* amorphous In-Ga-Zn oxide (In:Ga:Zn = 1:1:2), O atom (neighbours Ga at 1.84 Å (which has 4 O), Zn at 1.91 Å (4 O), In at 2.12 Å (5 O)), defect-free, quenched sample 3, 1 eV broadening, energy scale calibrated to ZnO's measured peak: r²SCAN with a full core hole (remark: not checked against measurements; a learned potential made the glass) O K-edge absorption cross section at the 1st of 2 peaks 0.83 Mb, peak absorption cross section at the oxygen K edge (2nd peak out of 2) 1.10 Mb
* CHCHC surface species on an WSi2(112) slab (tetragonal, Si-terminated): rev-vdW-DF2 (remark: this method missed its lab check) reaction energy of formation from gaseous CH4 and gaseous H2 3.09 eV
* Ni1 Si2 [Fm-3m], free-standing (100) slab, 0.45 nm thick,, 3 atomic planes, top and bottom surfaces terminated by silicon: DFT-r2SCAN (remark: this method missed its lab check on elements' work functions) WF 4.77 eV
* C in place of one N atom in the top plane of the N-terminated ε-TaN(10-11) surface: rev-vdW-DF2 (remark: this method missed its lab check on pure metals; reference state: run without spin, though it may be magnetic) impurity segregation energy, E(this site) − E(same site type 4.8 Å deep) 0.90 eV
* an isolated pair of neutral O and Mn atoms, lowest electronic state found, relative to the separate atoms: scalar-relativistic LDA (remark: not checked against measurements) pair potential V(r) at r = 0.4 Å 825.9 eV, pair potential V(r) at r = 0.45 Å 591.1 eV, pair potential V(r) at r = 0.5 Å 418.0 eV, pair potential V(r) at r = 0.6 Å 210.6 eV, pair potential V(r) at r = 0.7 Å 109.8 eV, pair potential V(r) at r = 0.8 Å 58.99 eV
* gas-phase ion-pair process e⁻ + SO(OH) → SO⁺ + OH⁻ + e⁻: B2GP-PLYP-D3(BJ)//ωB97X-D3(BJ) (remark: not checked against measurements) thermochemical onset at 0 K 11.36 eV
* amorphous TiSi with one added Ti atom, relaxed from the largest voids, site-averaged: DFT-r2SCAN (remark: this method missed its lab check; a learned potential made the glass; single hops understate the barrier to diffusion) minimum migration energy for one hop 1.37 eV, dissolution energy at the saddle point of the lowest-barrier hop, relative to bulk Ti 1.15 eV
* gaseous FeOBr2⁻, sextet, anion of: dibromooxoiron: PBE0-D3(BJ)//ωB97X-D3(BJ) (remark: the quartet is spin-contaminated, so the true gap may differ much) E_el(quartet) − E_el(sextet) 0.39 eV